Formula; Case; Method; Remark; Result
amorphous Ga-Zn oxide (Ga:Zn = 1:5); "Zn atom (bonded to 4 O; 3.00 Å from the defect) at an O vacancy holding two H (charge 0; as two H on metals; the missing O was bonded to 4 Zn; nearest metals Zn at 2.0 Å, Zn at 2.1 Å, Zn at 2.4 Å, Zn at 2.8 Å and Zn at 2.9 Å)"; DFT (r2SCAN); "such values missed their lab check; a learned potential made the glass; includes a lasting rearrangement of the glass; the sign means little, as η is near 1"; "⁶⁷Zn quadrupole coupling constant (C_Q) 12.3 MHz; electric field gradient asymmetry parameter 0.99"
amorphous InZnO_x (In/Zn = 1/2); "Zn atom (bonded to 4 O; 3.12 Å from the defect) at interstitial H (charge -1; as H on metal; nearest metals Zn at 1.6 Å, In at 1.8 Å, Zn at 2.4 Å, Zn at 2.9 Å and Zn at 3.1 Å)"; HSE06 on r2SCAN geometries; "such values missed their lab check; a learned potential made the glass; usually not the lowest form at this charge; the sign means little, as η is near 1"; ⁶⁷Zn quadrupole coupling constant (C_Q) 19.7 MHz
amorphous multicomponent oxide with In, Ga and Zn cations in a mole ratio of 2:1:3; "Zn atom (bonded to 4 O and 1 H; to 5 O without the defect; 1.76 Å from the defect) at an O vacancy holding one H (charge +1; as H on metal; the missing O was bonded to 1 In, 1 Ga and 2 Zn; nearest metals Zn at 1.8 Å, Zn at 1.9 Å, In at 2.2 Å, Ga at 2.3 Å and Zn at 3.4 Å)"; LAK on r2SCAN geometries; "such values missed their lab check; a learned potential made the glass"; ⁶⁷Zn quadrupole coupling constant (C_Q) -15.3 MHz
amorphous multicomponent oxide with In, Ga and Zn cations in a mole ratio of 1:1:2; "Zn atom (bonded to 4 O; 3.42 Å from the defect) at interstitial H (charge +1; as a hydroxyl; nearest metals Zn at 2.4 Å, Zn at 2.4 Å, Zn at 2.5 Å, In at 2.7 Å and Zn at 2.8 Å)"; HSE06 on r2SCAN geometries; "such values missed their lab check; a learned potential made the glass; includes a lasting rearrangement of the glass"; ⁶⁷Zn quadrupole coupling constant (C_Q) -16.3 MHz
amorphous multicomponent oxide with In, Ga and Zn cations in a mole ratio of 2:1:1; Zn atom (bonded to 4 O at 1.97 to 2.03 Å), melt-quench model no. 8, without defects; DFT (r2SCAN); "such values missed their lab check; a learned potential made the glass"; "⁶⁷Zn quadrupole coupling constant (C_Q) 22.6 MHz; electric field gradient asymmetry parameter 0.12"
amorphous multicomponent oxide with In, Ga and Zn cations in a mole ratio of 2:1:2; Zn atom (bonded to 5 O at 2.01 to 2.16 Å), melt-quench model no. 5, without defects; DFT (r2SCAN); "such values missed their lab check; a learned potential made the glass"; "⁶⁷Zn quadrupole coupling constant (C_Q) 16.9 MHz; electric field gradient asymmetry parameter 0.59"
amorphous GaZnO_x (Ga/Zn = 1/2); "Zn atom (bonded to 4 O; 3.13 Å from the defect) at an O vacancy (charge +2; the missing O was bonded to 2 Ga and 2 Zn; nearest metals Zn at 2.1 Å, Ga at 2.2 Å, Ga at 2.5 Å, Zn at 2.6 Å and Zn at 3.1 Å)"; LAK on r2SCAN geometries; "such values missed their lab check; a learned potential made the glass; includes a lasting rearrangement of the glass"; ⁶⁷Zn quadrupole coupling constant (C_Q) 23.9 MHz
amorphous multicomponent oxide with In, Ga and Zn cations in a mole ratio of 5:1:6; "Zn atom (bonded to 3 O; to 4 O without the defect; 2.08 Å from the defect) at an O vacancy (charge 0; the missing O was bonded to 1 In and 3 Zn; nearest metals In at 1.8 Å, Zn at 1.9 Å, Zn at 2.1 Å, Zn at 2.7 Å and Zn at 3.7 Å)"; HSE06 on r2SCAN geometries; "such values missed their lab check; a learned potential made the glass"; ⁶⁷Zn quadrupole coupling constant (C_Q) 27.9 MHz
amorphous GaZnO_x (Ga/Zn = 1/1); Zn atom (bonded to 4 O at 1.92 to 2.12 Å), melt-quench model no. 7, without defects; DFT (r2SCAN); "such values missed their lab check; a learned potential made the glass"; "⁶⁷Zn quadrupole coupling constant (C_Q) -20.5 MHz; electric field gradient asymmetry parameter 0.68"
amorphous InZnO_x (In/Zn = 1/3); Zn atom (bonded to 4 O at 1.92 to 2.05 Å), melt-quench model no. 6, without defects; DFT (r2SCAN); "such values missed their lab check; a learned potential made the glass"; "⁶⁷Zn quadrupole coupling constant (C_Q) -17.2 MHz; electric field gradient asymmetry parameter 0.17"
amorphous InZnO_x (In/Zn = 2/1); "Zn atom (bonded to 4 O; 4.00 Å from the defect) at an O vacancy holding one H (charge +1; as H on metal; the missing O was bonded to 4 In; nearest metals In at 2.1 Å, In at 2.2 Å, In at 2.4 Å, In at 2.8 Å and Zn at 3.7 Å)"; DFT (r2SCAN); "such values missed their lab check; a learned potential made the glass; the structure isn't a minimum in HSE06"; "⁶⁷Zn quadrupole coupling constant (C_Q) 21.3 MHz; electric field gradient asymmetry parameter 0.32"
amorphous InZnO_x (In/Zn = 1/5); "Zn atom (bonded to 4 O; 3.86 Å from the defect) at an O vacancy (charge +2; the missing O was bonded to 4 Zn; nearest metals Zn at 1.9 Å, Zn at 2.0 Å, Zn at 2.1 Å, Zn at 2.9 Å and Zn at 3.3 Å)"; HSE06 on r2SCAN geometries; "such values missed their lab check; a learned potential made the glass"; ⁶⁷Zn quadrupole coupling constant (C_Q) 24.3 MHz
amorphous multicomponent oxide with In, Ga and Zn cations in a mole ratio of 1:1:4; Zn atom (bonded to 4 O at 1.91 to 2.09 Å) (the higher in coupling of 2 such), melt-quench model no. 6, without defects; HSE06 on r2SCAN geometries; "such values missed their lab check; a learned potential made the glass"; ⁶⁷Zn quadrupole coupling constant (C_Q) 23.5 MHz
amorphous InGaZnO4 (cooled at 3 K/ps); "Zn atom (bonded to 4 O; 2.49 Å from the defect) at an O vacancy holding two H (charge +2; as one H on metal and a hydroxyl; the missing O was bonded to 2 In and 2 Zn; nearest metals In at 2.1 Å, In at 2.1 Å, Zn at 2.2 Å, Zn at 2.5 Å and Ga at 3.4 Å)"; LAK on r2SCAN geometries; "such values missed their lab check; a learned potential made the glass"; ⁶⁷Zn quadrupole coupling constant (C_Q) 49.6 MHz
amorphous GaZnO_x (Ga/Zn = 5/1); "Zn atom (bonded to 4 O; 3.60 Å from the defect) at interstitial H (charge -1; as H on metal; nearest metals Ga at 1.5 Å, Zn at 2.2 Å, Ga at 2.7 Å, Ga at 3.0 Å and Ga at 3.3 Å)"; LAK on r2SCAN geometries; "such values missed their lab check; a learned potential made the glass; usually not the lowest form at this charge; includes a lasting rearrangement of the glass"; ⁶⁷Zn quadrupole coupling constant (C_Q) -11.1 MHz
amorphous InZnO_x (In/Zn = 1/1); "Zn atom (bonded to 5 O; to 4 O without the defect; 3.86 Å from the defect) at an O vacancy (charge +2; the missing O was bonded to 4 In; nearest metals In at 2.3 Å, In at 2.5 Å, In at 2.7 Å, In at 2.8 Å and Zn at 3.1 Å)"; DFT (r2SCAN); "such values missed their lab check; a learned potential made the glass; includes a lasting rearrangement of the glass"; "⁶⁷Zn quadrupole coupling constant (C_Q) -20.9 MHz; electric field gradient asymmetry parameter 0.41"
amorphous multicomponent oxide with In, Ga and Zn cations in a mole ratio of 1:3:6; "Zn atom (bonded to 4 O; 2.42 Å from the defect) at interstitial H (charge -1; as a hydroxyl; nearest metals Zn at 2.3 Å, Zn at 2.4 Å, Ga at 2.6 Å, Zn at 2.6 Å and In at 3.0 Å)"; DFT (r2SCAN); "such values missed their lab check; a learned potential made the glass; metals trap two of the electrons, and in HSE06 such forms are almost never as stable as charge +1; includes a lasting rearrangement of the glass"; "⁶⁷Zn quadrupole coupling constant (C_Q) -15.0 MHz; electric field gradient asymmetry parameter 0.44"
amorphous GaZnO_x (Ga/Zn = 2/1); "Zn atom (bonded to 4 O; 3.58 Å from the defect) at an O vacancy (charge +2; the missing O was bonded to 3 Ga; nearest metals Ga at 2.5 Å, Ga at 3.3 Å, Zn at 3.3 Å, Zn at 3.4 Å and Ga at 3.5 Å)"; LAK on r2SCAN geometries; "such values missed their lab check; a learned potential made the glass; includes a lasting rearrangement of the glass"; ⁶⁷Zn quadrupole coupling constant (C_Q) -22.0 MHz
amorphous multicomponent oxide with In, Ga and Zn cations in a mole ratio of 3:2:1; Zn atom (bonded to 4 O at 1.97 to 2.04 Å), melt-quench model no. 8, without defects; DFT (r2SCAN); "such values missed their lab check; a learned potential made the glass"; "⁶⁷Zn quadrupole coupling constant (C_Q) -19.3 MHz; electric field gradient asymmetry parameter 0.51"